DFT results

- ordered Ta$_{0.5}$Nb$_{0.5}$Ir$_{2}$Al$_{3}$ [I4/mmm]: PBEsol (remark: without LO-TO splitting) highest phonon wavenumber at q = 0 (without LO–TO splitting) 435 cm^-1
- ordered Ga$_{0.25}$Al$_{0.75}$P$_{0.75}$Sb$_{0.25}$ [Cm], uniaxially strained by -3% along [010], zero transverse strain: HISS (remark: without LO-TO splitting) highest phonon wavenumber at q = 0 (without LO–TO splitting) 452 cm^-1
- NiSnO3 [R-3], -0.75% uniaxial strain along [11-20]: rigid-ion Morse (force field) (remark: without LO-TO splitting) highest phonon wavenumber at q = 0 (without LO–TO splitting) 761 cm^-1
- CoNiAgIr [Pmm2], at the lattice parameters of CoNiAgCu: PET-OMat-S (machine-learned potential) (remark: without LO-TO splitting) highest phonon wavenumber at q = 0 (without LO–TO splitting) 292 cm^-1